Computed values

1. Sn2GeTe3Se3, two-dimensional crystal: PBE formation enthalpy -0.11 eV per atom
2. NiCo(10-10) surface in R-3m, no. 166, film 4.9 angstroms in thickness: PBEsol mean NN distance 2.375 Å, extent of the slab's atomic coordinates along the surface normal 4.066 Å, shortest interatomic distance 2.350 Å
3. beta-mercury(II) sulfide, S_i^0 defect, supercell of 32 atoms: PBEsol computed gap between the highest occupied and lowest unoccupied levels 0.000 eV
4. GeBiSbTe4 in R3m: LDA frequency of the lowest Γ-point optical mode (negative values denote imaginary frequencies) 36.48 cm^-1
5. AlGaInAs3(11-20) surface in P3m1, no. 156, film 6.2 angstroms in thickness: PBE+D3(BJ) computed band gap Eg 0.45 eV
6. ZrMgSb2 in R-3m, no. 166, S_Sb defect, 1 out of 14: PBEsol near-Fermi-level density of states (DOS, window half-width ≈ 0.4 eV) 0.459 states/eV per atom
7. Co4TiZr3Sb4 in P-43m, no. 215: LAK computed band gap Eg 1.23 eV
8. rock-salt sodium bromide, Te_Br defect, 1 out of 16: optB88-vdW cell spin magnetic moment 1 μB, largest single-site spin moment (m_max) 0.721 μB
9. CaPdPb in P-62m, neutral Ca-on-Pd antisite (next to 6 Ca and 3 Pb), 27-atom cell, from the pure elements: PBEsol formation energy 1.79 eV
10. Ga2InScO6 in Cm, no. 8: PBE formation enthalpy -2.21 eV per atom
11. SnS2 in I-42d, (110) surface, 10.9 Å film: HSE06@PBE VBM depth below vacuum 7.35 eV [experimental value: SnS2 (P-3m1): ionisation energy = 6.44 eV (single crystal, 300 K, slight surface contamination, possible band bending, XPS)]
12. orthorhombic barium dihydride, Ca_Ba defect, 1 out of 8: LDA ΔE_sub 0.04 eV